DFT results

compound  space group  case  method  remark  result
MgLi2SnS4  I-42m  -  r2SCAN-L  -  volume 21.7 Å3/atom
MgTe₆Zn₅  P3m1  -  PBEsol  doubtful  static dielectric constant 10.9
AlLiO₆PbSn  R3  -  PBEsol  -  formation energy per atom -1.86 eV atom⁻¹
AgAuPd₆  P4/mmm  -  PET-MAD-S 1.6 (machine-learned potential)  -  bulk modulus K 151 GPa
Al₄RhRu₃  Cmmm  -  SCAN  doubtful: it includes the strain energy of another functional's geometry  formation energy per atom -0.99 eV atom⁻¹
ordered Sn₀.₅Ge₀.₅Si₂N₄  Pm  +1% uniaxial strain along [100], other dimensions held  r²SCAN  -  mean NN distance 1.763 angstrom; minimum first-shell coordination distance d_min of Sn 1.942 angstrom; longest Sn bond length in the first coordination shell 2.022 angstrom
Rh₄Y₃Zr  P4/mmm  -  PET-OMAD-S (machine-learned potential)  -  C44 39.18 GPa; VRH Poisson's ratio 0.366; longitudinal sound speed in the polycrystalline material 4.446 km s⁻¹; isotropic aggregate VS 2.044 km s⁻¹; ΘD (elastic) 257.8 K
Fe₂KS₂  I4/mmm  -  PET-OMat-S (machine-learned potential)  -  formation energy per atom -0.68 eV atom⁻¹